Simulation summary

| compound | symmetry | case | functional | remark | result |
|---|---|---|---|---|---|
| AuCu3Sn4 | P-3m1, no. 164 | - | GGA-PBE | - | density of electronic states g(E) within roughly 0.2 eV on either side of the Fermi level 0.350 states/eV per atom |
| SnPtTe4 | P2/m, no. 10 | -1% biaxial strain in the (010) plane | DFT-LDA | doubtful | density of electronic states g(E) within roughly 0.2 eV on either side of the Fermi level 0.396 states/eV per atom |
| GaAlNAs | Pmm2, no. 25 | +5.4% shear strain between [001] and [100] | SCAN | - | density of electronic states g(E) within roughly 0.2 eV on either side of the Fermi level 0.143 states/eV per atom |
| ScTaO2 | Pnnm, no. 58 | -0.5% biaxial strain in the (100) plane | GGA-PBEsol | - | density of electronic states g(E) within roughly 0.2 eV on either side of the Fermi level 0.304 states/eV per atom; ΔE vs. the undeformed cell 1.055 meV atom⁻¹; mean biaxial stress (tension positive) -2.684 GPa |
| ordered Sn0.125Ge0.625Si0.25 | R3m, no. 160 | -0.75% biaxial strain in the (0001) plane | GFN1-xTB (tight binding) | - | density of electronic states g(E) within roughly 0.2 eV on either side of the Fermi level 0.073 states/eV per atom; ΔE vs. the undeformed cell 1.210 meV atom⁻¹; mean biaxial stress (tension positive) -0.971 GPa |
| ZrSi3C2Ge2 | P3m1, no. 156 | at 10 GPa | GGA-PBE | - | density of electronic states g(E) within roughly 0.2 eV on either side of the Fermi level 0.308 states/eV per atom |
| TiMoS4 | P-6m2, no. 187 | - | r2SCAN meta-GGA | doubtful | density of electronic states g(E) within roughly 0.2 eV on either side of the Fermi level 0.148 states/eV per atom |
| InBNSb | P3m1, no. 156 | - | DFT-LDA | - | density of electronic states g(E) within roughly 0.2 eV on either side of the Fermi level 0.313 states/eV per atom |
| ZrTaNb2N4 | R-3m, no. 166 | - | r²SCAN+rVV10 | - | density of electronic states g(E) within roughly 0.2 eV on either side of the Fermi level 0.377 states/eV per atom |
| MgY2C2 | P-6m2, no. 187 | - | GGA-PBEsol | doubtful | density of electronic states g(E) within roughly 0.2 eV on either side of the Fermi level 0.123 states/eV per atom |
| VMoSi | P-62m, no. 189 | at 3 GPa | optB88-vdW | - | density of electronic states g(E) within roughly 0.2 eV on either side of the Fermi level 0.504 states/eV per atom |
| zinc germanium nitride (ZnGeN2) | Ima2, no. 46 | - | revPBE | - | density of electronic states g(E) within roughly 0.2 eV on either side of the Fermi level 0.022 states/eV per atom |
| L11 PdPt | - | - | DFT-LDA | - | density of electronic states g(E) within roughly 0.2 eV on either side of the Fermi level 1.787 states/eV per atom; average Fermi velocity 3.595 10⁵ m/s |
| ZnCdAsCl | P-6m2 | - | GGA-PBE | - | density of electronic states g(E) within roughly 0.2 eV on either side of the Fermi level 0.238 states/eV per atom; average Fermi velocity 4.075 10⁵ m/s |
| titanium aluminide (TiAl) | R-3m, no. 166 | - | r2SCAN meta-GGA | - | density of electronic states g(E) within roughly 0.2 eV on either side of the Fermi level 1.039 states/eV per atom; average Fermi velocity 2.909 10⁵ m/s |
| Zr3MoN4 | Cmmm, no. 65 | - | GGA-PBE | - | density of electronic states g(E) within roughly 0.2 eV on either side of the Fermi level 0.314 states/eV per atom |